| Formula | Symmetry | Case | Theory | Remark | Result | observed |
|---|---|---|---|---|---|---|
| alpha-quartz SiO2 | P3221, no. 154 | +2.4% biaxial strain in (0001), no Poisson relaxation | PBEsol | - | computed E_gap 5.58 eV | unstrained SiO2 (quartz, P3121): band gap 9.0 eV (approximate) |
| 1T-MoTe2 | P-3m1 | at 1 GPa | revTPSS | doubtful: it includes the strain energy of another functional's geometry | enthalpy difference with respect to the 2H (trigonal prismatic) structure 179.7 meV per atom | - |